First-principles data

r²SCAN predicts that YMgZn11 in C2/m (middle pair) has a density of states N(E) averaged over approximately EF ± 0.4 eV of 0.223 states/eV per atom and a pair association energy (negative favors association) of -0.040 eV.

r²SCAN predicts that orthorhombic Ba2Ag4InSn3 in C222 has a density of states N(E) averaged over approximately EF ± 0.4 eV of 0.482 states/eV per atom.

HSEsol+SOC gives D022 tantalum trialuminide a density of states N(E) averaged over approximately EF ± 0.4 eV of 0.118 states/eV per atom.

r²SCAN gives orthorhombic TaVB3 in Cmcm a density of states N(E) averaged over approximately EF ± 0.4 eV of 0.307 states/eV per atom.

optB88-vdW predicts that the Ag_Pd defect (11-fold site) in hexagonal Pd2Ge (doped with 8.33% silver) has a density of states N(E) averaged over approximately EF ± 0.4 eV of 0.198 states/eV per atom.

GGA-PBEsol gives Li substituting for Au (site 2 of 3) in Pd2Au5Zn in Pbam (10% Li) a density of states N(E) averaged over approximately EF ± 0.4 eV of 0.268 states/eV per atom.

r²SCAN gives hexagonal TaTi3Cu3 in P6mm a density of states N(E) averaged over approximately EF ± 0.4 eV of 1.127 states/eV per atom, a Voigt–Reuss–Hill shear modulus of 59.45 GPa, a Young's modulus (Voigt–Reuss–Hill average) of 157.7 GPa, an alloy formation enthalpy from the P6/mmm parent compounds Ta4Cu3 and Ti4Cu3 of 12.13 meV atom⁻¹, a Poisson's ratio νH in the Hill approximation of 0.326 and a polycrystalline P-wave velocity of 5.260 km/s.

rMS-RPBEl gives a neutral Nb interstitial in K3HfNb2O9 in P-3m1 (30-atom cell) a density of states N(E) averaged over approximately EF ± 0.4 eV of 0.219 states/eV per atom.

TM gives W substituting for Ta (site 1 of 4) in Ta5Mo3 in I4mm (1 in 20) a density of states N(E) averaged over approximately EF ± 0.4 eV of 0.852 states/eV per atom.

HSE predicts that the Ge_Fe defect (next to 8 Fe) in D03 Fe3Ga (doped with 16.7% germanium) (remark: doubtful: the cell isn't fully relaxed) has a density of states N(E) averaged over approximately EF ± 0.4 eV of 0.275 states/eV per atom, a spin polarisation near the Fermi level of -15.62 %, a total spin magnetic moment of the cell of 13.73 μB and a largest atomic spin magnetic moment of 2.969 μB.

GGA-PBEsol predicts that the Ca_La defect in trigonal MgLaIr2Ge2 in P-3m1 (1 out of 6) has a density of states N(E) averaged over approximately EF ± 0.4 eV of 0.478 states/eV per atom.

WC predicts that the Au_Pt defect in L12 Pt3Sn (doped with 3.7% gold) has a density of states N(E) averaged over approximately EF ± 0.4 eV of 0.313 states/eV per atom.

GGA-PBEsol gives the Ba_Cs defect in rhombohedral CsTcCl6 in R-3m (1 out of 4) (remark: doubtful: the average over energy may be far from the value at the Fermi level itself, and can even change the other way) a density of states N(E) averaged over approximately EF ± 0.4 eV of 0.858 states/eV per atom.

HSEsol predicts that trigonal PtBi2 (platinum dibismuthide) in P-3m1 has a density of states N(E) averaged over approximately EF ± 0.4 eV of 0.492 states/eV per atom.

GGA-PBEsol predicts that Ba substituting for Sr in SrPd2Ge2 in I4/mmm (1 in 5) has a density of states N(E) averaged over approximately EF ± 0.4 eV of 0.555 states/eV per atom.

r²SCAN gives the Sb_Te defect in rhombohedral Sc2GeTe in R-3m (1 out of 7) a density of states N(E) averaged over approximately EF ± 0.4 eV of 0.234 states/eV per atom.